Simulation summary

Task: estimate the SevenNet-l3i5 (machine-learned potential) result for a (11-20)-oriented surface of hexagonal Nb4SnC2P (P-6m2) (slab thickness = 8.1 Å).
Answer: surface energy 1.8 J/m²

Task: estimate the vdW-DF-C09 result for a (001)-oriented surface of monoclinic Hf2Ni3Cu4 (C2/m) (slab thickness = 18.1 Å) (remark: doubtful: it includes the strain energy of another functional's geometry).
Answer: surface energy 2.3 J/m²

Q: What does GGA-PBEsol give for a (10-10) slab of CoPt2O6 (thickness t ≈ 13 Å (ordered-cell indices))?
A: The unit-cell edge length a is 4.097 angstrom, the lattice parameter b is 5.089 angstrom, the average nearest-neighbour interatomic distance is 1.945 angstrom and the out-of-plane distance between the outermost atoms is 11.62 angstrom.

Task: estimate the LDA result for the neutral S_i defect in monoclinic ZrSnS2Se2 (Cm) (vs. pure elements, 24 atoms/cell).
Answer: energy of formation -0.2 eV

Q: What does LDA give for W substituting for As in H6AsNO4 (I-42d) (1 in 4) (remark: doubtful: it includes the strain energy of another functional's geometry)?
A: The energy of substitution is -0.4 eV.

Q: What does r2SCAN+rVV10 give for a neutral Pb-on-Ca antisite in Sr2CaPbS4 (P2/m) (32-atom cell, from the pure elements) (remark: doubtful: it includes the strain energy of another functional's geometry)?
A: The energy of formation is 3.5 eV.

Q: What does GGA-PBEsol give for monoclinic Sc4BBrCl4 (C2/m)?
A: The K0 is 37 GPa.

Task: estimate the HSEsol result for the (110) surface of BaCa3Se4 (P4/mmm) (12.2 Å film).
Answer: calculated electronic band gap 2.9 eV

Task: estimate the BLYP+D3(BJ) result for a neutral Cd vacancy (site 2 of 3) in Cd3Hg2Te5 (Cm) (30-atom cell, from the pure elements) (remark: doubtful: it includes the strain energy of another functional's geometry).
Answer: energy of formation 1.9 eV

Q: What does r²SCAN give for a (001)-oriented surface of orthorhombic ZrIrGa2 (Cmcm) (slab thickness = 12.8 Å)?
A: The calculated electronic band gap is 0.0 eV.

Task: estimate the GGA-PBEsol result for the neutral V_Sr defect in rhombohedral Sr3La3ScSe8 (R-3m) (vs. pure elements, 30 atoms/cell).
Answer: energy of formation 2.6 eV

Task: estimate the LDA result for a (100)-oriented surface of orthorhombic Pb4CdS5 (Immm) (slab thickness = 8.2 Å).
Answer: conduction band minimum below the vacuum level 3.7 eV